First-principles data

HSE06 on r2SCAN+rVV10 geometries gives zb-GaN:Be,Sn with Be on 12.5% and Sn on 12.5% of cation sites (stress-free, one quasi-random Ga36Be6Sn6N48 cell) (remark: not checked against measurements) a highest filled level relative to the wurtzite phase's (aligned at the anions) of -0.23 eV and a lowest empty level relative to the wurtzite phase's (aligned at the anions) of -0.02 eV.
HSE06 on r2SCAN+rVV10 geometries gives layered hexagonal phase of AlN containing zinc at 8.33% and tin at 8.33% of the cation sites, constrained to stay flat (stress-free, one quasi-random Al40Zn4Sn4N48 cell) (remark: not checked against measurements) a highest filled level relative to the wurtzite phase's (aligned at the anions) of 0.70 eV and a lowest empty level relative to the wurtzite phase's (aligned at the anions) of 0.52 eV.
HSE06 on r2SCAN+rVV10 geometries predicts that zb-AlN:Li,Ta with Li on 12.5% and Ta on 12.5% of cation sites (stress-free, one quasi-random Al36Li6Ta6N48 cell) (remark: not checked against measurements) has a highest filled level relative to the wurtzite phase's (aligned at the anions) of -0.53 eV and a lowest empty level relative to the wurtzite phase's (aligned at the anions) of 0.22 eV.
HSE06 on r2SCAN+rVV10 geometries predicts that (Be, Ge)-codoped AlN in the rocksalt structure (25% and 25% of cation sites, respectively) (stress-free, one quasi-random Al24Be12Ge12N48 cell) (remark: not checked against measurements) has a highest filled level relative to the wurtzite phase's (aligned at the anions) of 0.00 eV and a lowest empty level relative to the wurtzite phase's (aligned at the anions) of -0.78 eV.
HSE06 on r2SCAN+rVV10 geometries gives layered hexagonal phase of GaN containing magnesium at 12.5% and tungsten at 4.17% of the cation sites, constrained to stay flat (stress-free, one quasi-random Ga40Mg6W2N48 cell) (remark: not checked against measurements) a highest filled level relative to the wurtzite phase's (aligned at the anions) of 0.31 eV and a lowest empty level relative to the wurtzite phase's (aligned at the anions) of 0.12 eV.
HSE06 on r2SCAN+rVV10 geometries gives rock salt Al0.75Sc0.25N with Ca on 2.08% of the cation sites and O on 2.08% of the anion sites (stress-free, one quasi-random Al35Sc12CaN47O cell) (remark: not checked against measurements) a highest filled level relative to the wurtzite phase's (aligned at the anions) of 0.92 eV and a lowest empty level relative to the wurtzite phase's (aligned at the anions) of -0.68 eV.
HSE06 on r2SCAN+rVV10 geometries predicts that layered hexagonal (held flat) AlN with Mg on 12.5% of the cation sites and Hf on 12.5% of the cation sites, with the dopants filling whole columns along c (stress-free, Al36Mg6Hf6N48 cell) (remark: not checked against measurements) has a highest filled level relative to the wurtzite phase's (aligned at the anions) of 1.04 eV and a lowest empty level relative to the wurtzite phase's (aligned at the anions) of -0.28 eV.
HSE06 on r2SCAN+rVV10 geometries predicts that rock salt GaN with Ca on 33.3% of the cation sites and Nb on 16.7% of the cation sites (stress-free, one quasi-random Ga24Ca16Nb8N48 cell) (remark: not checked against measurements) has a highest filled level relative to the wurtzite phase's (aligned at the anions) of -0.52 eV and a lowest empty level relative to the wurtzite phase's (aligned at the anions) of -0.16 eV.